{"formula": "bare amorphous HfO2", "case": "reaction Ru(tmm)(CO)3 → Ru(tmm)(CO)2* + CO (Ru(tmm)(CO)3 = tricarbonyl(trimethylenemethane)ruthenium) at a full inhibitor layer of aniline (bound by aniline → C6H6N* + H*; 1.7 per nm²), 1.19 nm² cell, gas at 10 Pa", "xc": "transition-state theory on r2SCAN+rVV10", "remark": "not checked against measurements; an unconfirmed saddle; one patch of a glass that a learned potential made; with estimated vibrations", "log10(net TOF / s⁻¹) at 150 °C, without competing reactions": -15.5, "log10(net TOF / s⁻¹) at 250 °C, without competing reactions": -12.7, "log10(net TOF / s⁻¹) at 350 °C, without competing reactions": -10.8}
{"formula": "Cu (100), bare", "case": "reaction Ru(EtCp)2 → C14H17Ru* + H* (by C-H scission; Ru(EtCp)2 = bis(ethylcyclopentadienyl)ruthenium), in-plane cell area 1.01 nm², pressure of the gas 10 Pa", "xc": "transition-state theory on rev-vdW-DF2//r2SCAN+rVV10", "remark": "this method missed its lab check on sticking probabilities; assumes that the H is carried off; crowded by its periodic images", "log10(net TOF / s⁻¹) at 150 °C, without competing reactions": -2.5, "log10(net TOF / s⁻¹) at 250 °C, without competing reactions": -2.2, "log10(net TOF / s⁻¹) at 350 °C, without competing reactions": -1.9, "log10(net TOF / s⁻¹) at 450 °C, without competing reactions": -1.7}
{"formula": "bare TiN(100) surface", "case": "tricarbonyl(trimethylenemethane)ruthenium adsorbed on a full inhibitor layer of octylphosphonic acid (bound by OctPO3H2 → PC8H18O3* + ½ H2; 5.0 per nm²), 1.78 nm² periodic slab model", "xc": "rev-vdW-DF2//r2SCAN+rVV10", "remark": "not checked against measurements", "molecular adsorption energy (negative if bound) [eV]": -0.31}
{"formula": "W (110), bare", "case": "reaction Ta(NtBu)(NMe2)3 → C10H26N4Ta* + H* (by C-H scission; Ta(NtBu)(NMe2)3 = (tert-butylimido)tris(dimethylamido)tantalum) at a full inhibitor layer of butanethiol (bound by BuSH → C4H9S* + ½ H2; 6.1 per nm²), in-plane cell area 1.48 nm², pressure of the gas 10 Pa", "xc": "transition-state theory on r2SCAN+rVV10", "remark": "not checked against measurements; from a constrained structure, not a true saddle; with estimated vibrations", "Arrhenius activation energy referenced to the adsorbed state at 250 °C [eV]": 6.41, "log10 of the frequency factor for reaction of the adsorbed molecule in s⁻¹ at 250 °C": 9.1, "common logarithm of the forward reaction rate coefficient (per second, from the adsorbed state) at 250 °C": -52.6, "base-10 logarithm of the reactive sticking coefficient, 250 °C": -67.8}